{"compound": "BaPdSi2", "space_group": "Cmcm", "method": "r²SCAN", "width of the photon-energy range with hyperbolic dispersion [eV]": 0.00, "⟨ε2^inter⟩ (800–2500 nm)": 22}
{"compound": "C15H20Cl2NRh", "space_group": "P21/m", "method": "r2SCAN+rVV10", "EFG tensor eigenvalue Vzz for N [×10²¹ V/m²]": -5.16, "N quadrupolar asymmetry parameter ηQ": 0.20, "absolute value of the nuclear quadrupole coupling constant of nitrogen [MHz]": 2.55, "position of the highest-frequency peak in the nitrogen NQR spectrum [MHz]": 2.04, "EFG tensor eigenvalue Vzz for Rh [×10²¹ V/m²]": 18.0, "Rh quadrupolar asymmetry parameter ηQ": 0.01}
{"compound": "CaRhGe3", "space_group": "Cmmm", "method": "r²SCAN", "ΔEf [eV/atom]": -0.53}
{"compound": "AgSe", "space_group": "P-1", "method": "r²SCAN", "average QTAIM atomic volume of Ag [Å^3]": 20.7, "average QTAIM atomic volume of Se [Å^3]": 26.0}
{"compound": "SrAg2AuIn", "space_group": "Imm2", "method": "r²SCAN", "C44 [GPa]": 21.2, "C55 [GPa]": 20.7, "C66 [GPa]": 18.1}
{"compound": "Eu3Rh2B2N3", "space_group": "I4/mmm", "method": "r²SCAN", "distance between the nearest boron and nitrogen atoms [Å]": 1.42, "distance between the nearest rhodium and boron atoms [Å]": 2.21, "distance between the nearest europium and nitrogen atoms [Å]": 2.46}
{"compound": "RbNbO(SO4)2", "space_group": "Pnma", "method": "HSE06", "computed band gap [eV]": 4.63}
{"compound": "Pt3AuB", "space_group": "C2/m", "method": "r²SCAN", "bare Drude plasma energy [eV]": 5.87, "smallest eigenvalue of the unscreened plasma frequency tensor [eV]": 5.17, "lowest plasmon excitation energy [eV]": 23.05, "−ε′/ε″ (633 nm)": 0.55, "αs (opaque sample) [%]": 34, "T_vis of a 10 nm film [%]": 31}
{"compound": "Rh4Pt2In2B", "space_group": "I4/mmm", "method": "r²SCAN", "worst-axis resistivity scaling figure of merit ρ0 × λ [×10⁻¹⁶ Ω m²]": 10.5}
{"compound": "ZrMn3Rh4", "space_group": "Im-3m", "method": "r²SCAN", "bare Drude plasma energy [eV]": 4.30, "αs (opaque sample) [%]": 44, "T_vis of a 10 nm film [%]": 23, "⟨ε2^inter⟩ (800–2500 nm)": 30}
{"compound": "Sc2MgMn", "space_group": "P4/mmm", "method": "r²SCAN", "B0 [GPa]": 56}
{"compound": "Ca2ZnAl7", "space_group": "P4mm", "method": "r²SCAN", "Ca 3d partial density of states at the Fermi level per eV per Ca atom": 0.20, "Zn 3d partial density of states at the Fermi level per eV per Zn atom": 0.007, "Al 3p partial density of states at the Fermi level per eV per Al atom": 0.18}